1. monoclinic SbS<sub>2</sub> [C2/m]: rVV10 atomic volume 24.3 Å³ per atom
2. monoclinic ScAg<sub>3</sub>As<sub>2</sub>O<sub>8</sub> [C2/m], at 6 gigapascals: DFT-r2SCAN atomic volume 12.7 Å³ per atom
3. tetragonal Pt<sub>4</sub>Pd<sub>3</sub>Si [I4/mmm]: PET-OMat-S (machine-learned potential) atomic volume 15.0 Å³ per atom
4. tetragonal SrPbSSe [P4/mmm]: PET-OMat-S (machine-learned potential) atomic volume 29.2 Å³ per atom
5. hexagonal CSi<sub>3</sub> [P-6m2], biaxially strained by +0.75% in the (0001) plane: MEAM (force field) atomic volume 15.3 Å³ per atom
6. rhombohedral ordered Hf<sub>0.5</sub>Ti<sub>0.5</sub>N [R-3m]: DFT-PBEsol (remark: doubtful: it relaxed to a cell whose proportions differ from the given one's by over 8%) atomic volume 10.4 Å³ per atom
7. triclinic TiBrCl<sub>2</sub> [P1]: HSE06+D3(BJ) atomic volume 25.1 Å³ per atom
8. TiVW2N4 [Pmm2]: MACE-MPA-0 (machine-learned potential) atomic volume 9.6 Å³ per atom